compound & system & theory & Q_O (Bader, single atom at r = 3.1 Å from the defect centre) [e] & Q_O (Bader, single atom at r = 3.2 Å from the defect centre) [e] & average Bader charge of 2 O atoms 3.3 Å from the defect center [e] & Q_O (Bader, single atom at r = 3.4 Å from the defect centre) [e] & Q_O (Bader, single atom at r = 3.7 Å from the defect centre) [e] & Q_Hf (Bader, single atom at r = 4.6 Å from the defect centre) [e] \\
\hline
monoclinic hafnium dioxide & Nb_Hf–N_O pair, 0 charge state, on the oxygen site with 4 hafnium neighbors between 2.14 and 2.25 Å & r2SCAN & -1.27 & -1.29 & -1.29 & -1.35 & -1.35 & 2.65 \\